Relaxed structures from a DFT study of interstitial Ga at the Lomer edge dislocation in Si (Fd-3m)

They can include metastable forms and reference structures, such as a clean host or a free molecule. Learned potentials proposed many of the starting structures, and made any amorphous part.

The defect in the dipole's cell (GaSi560, charge -1), relaxed in r2SCAN:
561
Lattice="19.118 -19.3038 -1.9265 19.1181 19.3038 1.9234 0 0 15.3992" pbc="T T T"
Si 19.224 -17.237 -0.003
Si 21.235 -15.857 -0.003
Si 17.428 -15.811 -0.003
Si 15.891 -11.684 -0.002
Si 19.634 -11.729 -0.003
Si 23.468 -11.729 -0.004
Si 12.124 -11.572 -0.002
Si 25.442 -10.364 -0.005
Si 14.044 -10.302 -0.002
Si 17.778 -10.321 -0.003
Si 21.551 -10.338 -0.004
Si 8.272 -6.479 -0.002
Si 12.107 -6.478 -0.003
Si 15.811 -6.315 -0.004
Si 19.505 -6.199 -0.007
Si 23.359 -6.177 -0.013
Si 27.293 -6.058 -0.03
Si 31.248 -5.996 0.016
Si 10.189 -5.241 -0.002
Si 6.493 -5.027 -0.002
Si 13.886 -5.026 -0.003
Si 17.556 -4.816 -0.003
Si 21.36 -4.808 -0.004
Si 25.229 -4.746 -0.007
Si 33.346 -4.728 0.002
Si 29.215 -4.601 -0.011
Si 9.004 -1.245 -0.003
Si 11.383 -1.245 -0.002
Si 5.428 -0.762 -0.002
Si 14.963 -0.76 -0.004
Si 1.575 -0.699 -0.004
Si 18.826 -0.705 -0.005
Si 22.686 -0.665 -0.007
Si 35.958 -0.651 -0.008
Si 26.614 -0.574 0.009
Si 18.887 -18.581 1.923
Si 17.603 -14.463 1.926
Si 21.406 -14.488 1.923
Si 19.547 -13.091 1.923
Si 23.401 -13.129 1.922
Si 15.827 -12.996 1.923
Si 10.191 -9.022 1.922
Si 14.042 -9.017 1.922
Si 17.774 -8.986 1.922
Si 21.542 -8.951 1.922
Si 25.437 -8.93 1.921
Si 29.301 -8.908 1.921
Si 8.261 -7.754 1.923
Si 12.12 -7.753 1.923
Si 15.883 -7.626 1.922
Si 19.613 -7.561 1.922
Si 23.453 -7.565 1.921
Si 27.353 -7.474 1.921
Si 10.19 -3.996 1.923
Si 6.595 -3.727 1.923
Si 13.787 -3.726 1.923
Si 17.341 -3.462 1.922
Si 21.111 -3.445 1.922
Si 24.929 -3.374 1.921
Si 33.636 -3.355 1.922
Si 28.807 -3.288 1.921
Si 8.509 -2.478 1.923
Si 11.873 -2.479 1.923
Si 5.012 -2.096 1.924
Si 15.371 -2.095 1.922
Si 19.133 -2.052 1.922
Si 22.916 -2.025 1.922
Si 26.783 -1.994 1.921
Si 35.67 -2.015 1.921
Si 32.096 -1.641 1.921
Ga 29.741 -1.012 1.929
Si 7.949 1.902 1.923
Si 12.445 1.902 1.923
Si 3.957 2.031 1.923
Si 16.442 2.028 1.923
Si 20.301 2.058 1.922
Si 24.101 2.09 1.922
Si 34.579 2.14 1.92
Si 27.661 2.418 1.921
Si 31.015 2.448 1.922
Si 10.197 3.121 1.923
Si 6.056 3.352 1.923
Si 14.339 3.351 1.923
Si 18.285 3.442 1.923
Si 22.117 3.457 1.922
Si 25.734 3.679 1.922
Si 32.931 3.712 1.922
Si 29.325 3.964 1.922
Si 8.257 7.495 1.923
Si 12.128 7.499 1.924
Si 16.033 7.58 1.923
Si 19.879 7.563 1.923
Si 23.617 7.611 1.922
Si 27.384 7.729 1.922
Si 10.19 8.943 1.924
Si 14.055 8.95 1.924
Si 17.957 8.96 1.923
Si 21.729 8.977 1.922
Si 25.462 8.997 1.922
Si 29.312 9 1.921
Si 23.685 12.988 1.921
Si 16.117 13.145 1.922
Si 19.984 13.108 1.921
Si 18.128 14.506 1.925
Si 21.938 14.487 1.923
Si 21.234 -15.858 3.849
Si 15.892 -11.683 3.848
Si 19.633 -11.729 3.849
Si 23.468 -11.728 3.847
Si 12.123 -11.568 3.846
Si 25.442 -10.364 3.848
Si 14.044 -10.3 3.848
Si 17.778 -10.32 3.848
Si 21.551 -10.338 3.848
Si 8.272 -6.479 3.849
Si 12.107 -6.478 3.848
Si 15.81 -6.316 3.849
Si 19.505 -6.198 3.85
Si 31.249 -5.996 3.827
Si 10.189 -5.241 3.849
Si 6.492 -5.027 3.849
Si 13.886 -5.026 3.848
Si 17.555 -4.816 3.848
Si 21.36 -4.807 3.848
Si 25.23 -4.745 3.85
Si 33.346 -4.728 3.841
Si 9.004 -1.245 3.849
Si 11.383 -1.245 3.849
Si 5.428 -0.762 3.85
Si 14.963 -0.76 3.849
Si 18.826 -0.705 3.85
Si 26.614 -0.573 3.834
Si 7.557 0.551 3.849
Si 12.834 0.55 3.849
Si 16.769 0.674 3.849
Si 28.15 1.167 3.84
Si 30.531 1.192 3.834
Si 10.196 4.583 3.848
Si 6.178 4.75 3.848
Si 14.214 4.75 3.848
Si 18.107 4.813 3.848
Si 21.927 4.813 3.847
Si 25.62 4.996 3.84
Si 33.021 5.014 3.848
Si 29.317 5.211 3.847
Si 8.235 6.047 3.848
Si 12.155 6.049 3.848
Si 16.107 6.177 3.848
Si 19.976 6.195 3.848
Si 23.692 6.292 3.843
Si 27.399 6.451 3.846
Si 31.232 6.457 3.846
Si 21.727 10.315 3.847
Si 25.458 10.283 3.846
Si 14.053 10.388 3.848
Si 17.956 10.352 3.848
Si 16.041 11.744 3.848
Si 19.885 11.741 3.847
Si 23.617 11.675 3.846
Si 12.122 11.84 3.848
Si 22.155 15.842 3.848
Si 18.372 15.878 3.847
Si 20.366 17.261 3.847
Si 19.223 -17.237 3.851
Si 17.444 -15.791 3.871
Si 23.359 -6.175 3.855
Si 27.292 -6.057 3.873
Si 29.216 -4.602 3.855
Si 1.575 -0.699 3.852
Si 22.686 -0.665 3.851
Si 35.959 -0.651 3.85
Si 32.2 -0.427 3.899
Si 3.628 0.678 3.851
Si 20.636 0.716 3.85
Si 24.508 0.757 3.85
Si 34.23 0.869 3.904
Si 29.308 -3.091 5.742
Si 31.621 -1.861 5.738
Si 18.863 -18.585 5.772
Si 17.61 -14.453 5.79
Si 21.405 -14.488 5.774
Si 19.552 -13.084 5.781
Si 23.402 -13.129 5.773
Si 15.829 -12.991 5.776
Si 10.19 -9.022 5.773
Si 14.04 -9.017 5.774
Si 17.773 -8.985 5.774
Si 21.541 -8.952 5.775
Si 25.428 -8.945 5.784
Si 29.303 -8.908 5.769
Si 8.261 -7.755 5.774
Si 12.118 -7.753 5.773
Si 15.882 -7.627 5.774
Si 19.613 -7.563 5.774
Si 23.452 -7.572 5.777
Si 27.34 -7.497 5.784
Si 10.192 -3.994 5.773
Si 6.586 -3.725 5.774
Si 13.799 -3.724 5.773
Si 17.375 -3.458 5.773
Si 21.196 -3.435 5.773
Si 25.138 -3.341 5.77
Si 33.486 -3.333 5.766
Si 8.505 -2.478 5.773
Si 11.88 -2.479 5.774
Si 4.995 -2.097 5.774
Si 15.391 -2.096 5.773
Si 19.182 -2.05 5.773
Si 23.035 -2.019 5.773
Si 35.593 -2.008 5.769
Si 27.033 -1.895 5.768
Si 7.948 1.902 5.774
Si 12.445 1.902 5.774
Si 3.957 2.03 5.776
Si 16.441 2.028 5.774
Si 20.297 2.06 5.774
Si 24.095 2.095 5.772
Si 34.601 2.167 5.817
Si 27.623 2.433 5.758
Si 31.023 2.45 5.766
Si 10.196 3.121 5.774
Si 6.056 3.352 5.774
Si 14.338 3.351 5.774
Si 18.283 3.444 5.774
Si 22.113 3.46 5.774
Si 25.711 3.702 5.77
Si 32.933 3.719 5.778
Si 29.318 3.952 5.764
Si 8.257 7.495 5.773
Si 12.128 7.499 5.772
Si 16.033 7.581 5.773
Si 19.879 7.563 5.772
Si 23.618 7.609 5.768
Si 27.382 7.731 5.769
Si 10.19 8.943 5.772
Si 14.055 8.95 5.772
Si 17.957 8.961 5.772
Si 21.73 8.976 5.77
Si 25.46 8.998 5.771
Si 29.31 9.001 5.77
Si 23.685 12.987 5.773
Si 16.117 13.145 5.773
Si 19.984 13.108 5.773
Si 18.128 14.506 5.769
Si 21.939 14.487 5.772
Si 19.209 -17.243 7.696
Si 21.224 -15.862 7.695
Si 17.405 -15.829 7.696
Si 15.891 -11.678 7.698
Si 19.641 -11.718 7.699
Si 23.467 -11.732 7.702
Si 12.118 -11.57 7.698
Si 25.44 -10.371 7.705
Si 14.04 -10.301 7.698
Si 17.779 -10.317 7.699
Si 21.556 -10.333 7.7
Si 8.273 -6.479 7.699
Si 12.11 -6.477 7.698
Si 15.818 -6.313 7.698
Si 19.521 -6.193 7.697
Si 23.387 -6.163 7.697
Si 27.346 -6.023 7.69
Si 31.274 -6.015 7.69
Si 10.191 -5.241 7.698
Si 6.492 -5.027 7.698
Si 13.891 -5.026 7.698
Si 17.568 -4.816 7.697
Si 21.383 -4.805 7.697
Si 25.277 -4.736 7.695
Si 33.344 -4.729 7.692
Si 29.313 -4.548 7.683
Si 9.003 -1.245 7.698
Si 11.384 -1.244 7.699
Si 5.418 -0.763 7.699
Si 14.969 -0.762 7.698
Si 1.552 -0.704 7.699
Si 18.839 -0.706 7.698
Si 22.712 -0.665 7.698
Si 35.919 -0.659 7.696
Si 26.659 -0.548 7.695
Si 31.982 -0.537 7.688
Si 7.552 0.549 7.698
Si 12.837 0.549 7.698
Si 3.615 0.674 7.698
Si 16.776 0.673 7.698
Si 20.649 0.714 7.698
Si 24.525 0.763 7.696
Si 34.12 0.784 7.696
Si 28.128 1.232 7.697
Si 30.512 1.24 7.697
Si 10.196 4.584 7.698
Si 6.178 4.75 7.699
Si 14.214 4.751 7.698
Si 18.106 4.815 7.698
Si 21.924 4.816 7.698
Si 25.61 5.007 7.694
Si 33.02 5.024 7.697
Si 29.313 5.214 7.684
Si 8.235 6.048 7.699
Si 12.155 6.05 7.698
Si 16.106 6.178 7.698
Si 19.974 6.197 7.698
Si 23.684 6.3 7.696
Si 27.395 6.455 7.694
Si 31.228 6.461 7.694
Si 21.728 10.313 7.696
Si 25.459 10.282 7.697
Si 14.05 10.392 7.692
Si 17.957 10.351 7.698
Si 16.043 11.742 7.696
Si 19.886 11.739 7.697
Si 23.618 11.673 7.697
Si 12.121 11.852 7.684
Si 22.128 15.844 7.697
Si 18.309 15.874 7.697
Si 20.325 17.257 7.696
Si 18.862 -18.585 9.622
Si 17.607 -14.456 9.603
Si 21.401 -14.493 9.619
Si 19.549 -13.088 9.612
Si 23.396 -13.138 9.62
Si 15.827 -12.993 9.619
Si 10.191 -9.021 9.624
Si 14.043 -9.016 9.622
Si 17.778 -8.983 9.623
Si 21.55 -8.946 9.623
Si 25.448 -8.924 9.621
Si 29.312 -8.908 9.621
Si 8.261 -7.754 9.624
Si 12.12 -7.752 9.623
Si 15.885 -7.626 9.622
Si 19.62 -7.56 9.622
Si 23.465 -7.561 9.622
Si 27.374 -7.464 9.621
Si 10.192 -3.994 9.623
Si 6.584 -3.725 9.623
Si 13.801 -3.723 9.623
Si 17.381 -3.458 9.622
Si 21.206 -3.434 9.622
Si 25.155 -3.34 9.621
Si 33.471 -3.336 9.621
Si 29.314 -3.1 9.621
Si 8.504 -2.478 9.623
Si 11.88 -2.478 9.623
Si 4.992 -2.098 9.623
Si 15.395 -2.096 9.622
Si 19.189 -2.051 9.622
Si 23.047 -2.018 9.622
Si 35.579 -2.013 9.621
Si 27.051 -1.894 9.621
Si 31.582 -1.883 9.621
Si 7.945 1.901 9.623
Si 12.446 1.901 9.623
Si 3.948 2.027 9.623
Si 16.444 2.027 9.622
Si 20.301 2.058 9.622
Si 24.1 2.095 9.622
Si 34.537 2.11 9.62
Si 27.631 2.463 9.621
Si 31.006 2.469 9.622
Si 10.196 3.12 9.623
Si 6.052 3.35 9.622
Si 14.339 3.351 9.623
Si 18.285 3.443 9.623
Si 22.115 3.46 9.622
Si 25.707 3.709 9.621
Si 32.926 3.72 9.621
Si 29.316 3.983 9.621
Si 8.26 7.496 9.624
Si 12.129 7.5 9.622
Si 16.032 7.583 9.622
Si 19.877 7.565 9.622
Si 23.614 7.613 9.622
Si 27.382 7.727 9.622
Si 10.193 8.945 9.621
Si 14.053 8.954 9.62
Si 17.956 8.961 9.623
Si 21.727 8.979 9.622
Si 25.461 8.996 9.622
Si 29.307 9.002 9.622
Si 23.683 12.988 9.622
Si 16.116 13.144 9.622
Si 19.982 13.107 9.622
Si 18.121 14.501 9.621
Si 21.934 14.486 9.622
Si 19.222 -17.238 11.544
Si 21.232 -15.861 11.545
Si 17.443 -15.792 11.523
Si 15.891 -11.684 11.546
Si 19.631 -11.732 11.542
Si 23.465 -11.734 11.539
Si 12.123 -11.569 11.549
Si 25.439 -10.372 11.537
Si 14.044 -10.301 11.547
Si 17.778 -10.322 11.545
Si 21.549 -10.342 11.542
Si 8.273 -6.478 11.548
Si 12.11 -6.476 11.547
Si 15.818 -6.313 11.547
Si 19.521 -6.193 11.546
Si 23.388 -6.163 11.546
Si 10.191 -5.24 11.548
Si 6.492 -5.027 11.548
Si 13.892 -5.026 11.547
Si 17.568 -4.816 11.546
Si 21.383 -4.805 11.546
Si 25.277 -4.735 11.548
Si 9.003 -1.245 11.547
Si 11.383 -1.244 11.548
Si 5.418 -0.763 11.548
Si 14.969 -0.762 11.546
Si 1.552 -0.704 11.547
Si 18.839 -0.706 11.546
Si 22.712 -0.665 11.546
Si 35.919 -0.659 11.545
Si 26.658 -0.548 11.548
Si 7.552 0.549 11.547
Si 12.837 0.549 11.547
Si 3.615 0.674 11.548
Si 16.776 0.673 11.547
Si 20.649 0.714 11.546
Si 24.525 0.763 11.547
Si 34.12 0.784 11.544
Si 28.128 1.232 11.545
Si 30.512 1.24 11.547
Si 10.197 4.583 11.547
Si 6.178 4.749 11.546
Si 14.214 4.75 11.547
Si 18.105 4.816 11.546
Si 21.923 4.815 11.546
Si 25.61 5.007 11.549
Si 33.018 5.022 11.545
Si 8.237 6.047 11.547
Si 12.155 6.05 11.547
Si 16.105 6.18 11.547
Si 19.974 6.197 11.546
Si 23.684 6.299 11.546
Si 27.395 6.454 11.549
Si 31.227 6.46 11.548
Si 21.727 10.314 11.548
Si 25.459 10.282 11.547
Si 14.055 10.387 11.548
Si 17.957 10.351 11.548
Si 16.042 11.743 11.548
Si 19.885 11.74 11.548
Si 23.617 11.673 11.547
Si 12.129 11.843 11.548
Si 22.123 15.843 11.547
Si 18.3 15.872 11.547
Si 20.318 17.255 11.546
Si 27.346 -6.023 11.552
Si 31.273 -6.015 11.552
Si 33.344 -4.729 11.551
Si 29.313 -4.548 11.56
Si 31.982 -0.537 11.553
Si 29.312 5.213 11.559
Si 34.6 2.165 13.424
Si 18.887 -18.582 13.472
Si 17.603 -14.464 13.467
Si 21.406 -14.489 13.47
Si 19.546 -13.092 13.47
Si 23.401 -13.129 13.469
Si 15.827 -12.996 13.471
Si 10.191 -9.022 13.473
Si 14.042 -9.018 13.471
Si 17.773 -8.988 13.47
Si 21.539 -8.956 13.466
Si 25.428 -8.946 13.458
Si 29.303 -8.909 13.473
Si 8.262 -7.755 13.473
Si 12.12 -7.753 13.472
Si 15.883 -7.628 13.471
Si 19.612 -7.564 13.468
Si 23.45 -7.574 13.463
Si 27.34 -7.498 13.458
Si 10.192 -3.994 13.472
Si 6.586 -3.725 13.472
Si 13.799 -3.723 13.472
Si 17.375 -3.458 13.471
Si 21.196 -3.434 13.471
Si 25.138 -3.341 13.472
Si 33.485 -3.333 13.477
Si 29.307 -3.091 13.5
Si 8.505 -2.478 13.472
Si 11.88 -2.478 13.472
Si 4.995 -2.096 13.473
Si 15.391 -2.096 13.471
Si 19.182 -2.05 13.471
Si 23.035 -2.019 13.471
Si 35.592 -2.008 13.473
Si 27.033 -1.895 13.474
Si 31.621 -1.861 13.504
Si 7.948 1.901 13.471
Si 12.445 1.902 13.472
Si 3.956 2.03 13.471
Si 16.441 2.028 13.471
Si 20.296 2.06 13.469
Si 24.095 2.095 13.472
Si 27.622 2.433 13.484
Si 31.022 2.449 13.479
Si 10.197 3.12 13.472
Si 6.056 3.351 13.471
Si 14.338 3.351 13.472
Si 18.282 3.444 13.47
Si 22.112 3.46 13.47
Si 25.711 3.702 13.472
Si 32.933 3.718 13.465
Si 29.318 3.951 13.478
Si 8.259 7.495 13.471
Si 12.129 7.499 13.473
Si 16.032 7.582 13.474
Si 19.879 7.563 13.472
Si 23.618 7.608 13.475
Si 27.382 7.73 13.474
Si 10.193 8.945 13.473
Si 14.054 8.954 13.475
Si 17.957 8.96 13.473
Si 21.73 8.975 13.473
Si 25.46 8.997 13.472
Si 29.31 9 13.472
Si 23.684 12.988 13.471
Si 16.116 13.145 13.473
Si 19.981 13.109 13.473
Si 18.121 14.502 13.473
Si 21.934 14.486 13.472
Si 32.199 -0.427 15.343
Si 34.229 0.868 15.336
Si 7.557 0.551 15.397
Si 12.834 0.55 15.396
Si 3.628 0.677 15.396
Si 16.769 0.674 15.395
Si 20.636 0.716 15.393
Si 24.508 0.757 15.393
Si 28.149 1.167 15.402
Si 30.53 1.19 15.411
Si 10.196 4.583 15.397
Si 6.178 4.75 15.396
Si 14.214 4.75 15.397
Si 18.107 4.813 15.397
Si 21.927 4.813 15.397
Si 25.62 4.996 15.402
Si 33.021 5.013 15.395
Si 29.317 5.21 15.395
Si 8.235 6.048 15.397
Si 12.155 6.05 15.398
Si 16.107 6.177 15.398
Si 19.976 6.195 15.397
Si 23.692 6.292 15.4
Si 27.399 6.451 15.397
Si 31.232 6.456 15.395
Si 21.727 10.314 15.396
Si 25.459 10.283 15.397
Si 14.049 10.391 15.403
Si 17.957 10.35 15.397
Si 16.043 11.742 15.399
Si 19.885 11.739 15.397
Si 23.618 11.674 15.396
Si 12.12 11.851 15.412
Si 22.128 15.844 15.396
Si 18.308 15.874 15.398
Si 20.325 17.257 15.397
